HfNiCuSi₂ [I4̄m2], (001) face, outermost layer half a layer of NiCu, subsurface Si
functional: r2SCAN meta-GGA
work function Φ: 4.02 eV

PdAuZn₂ [P4/mmm], (001) face, outermost layer Au, subsurface Zn
functional: r2SCAN meta-GGA
work function Φ: 4.99 eV

Pd5AlSi [P4/mmm], (100) surface, ending in half a plane of Pd2Al over Pd3Si
functional: r2SCAN meta-GGA
work function Φ: 4.53 eV

Y₂Fe₁₇C₃ [R3̄m], (101̄1) face, outermost layer 2 Fe, subsurface YFe₂
functional: r2SCAN meta-GGA
work function Φ: 3.82 eV

LaCoC2 [Cc], (001) surface, ending in Co over C
functional: r2SCAN meta-GGA
work function Φ: 4.34 eV

In2O(PO4) [P-1], (01-1) surface, ending in O over O
functional: r2SCAN meta-GGA
work function Φ: 6.00 eV

CaRu₂GeC [Cmcm], (001) face, outermost layer half a layer of CaGe, subsurface Ru
functional: r2SCAN meta-GGA
work function Φ: 2.96 eV

Tb₂Rh₃Sn₅ [Cmc2₁], (001) face, outermost layer Sn, subsurface RhSn
functional: r2SCAN meta-GGA
work function Φ: 4.57 eV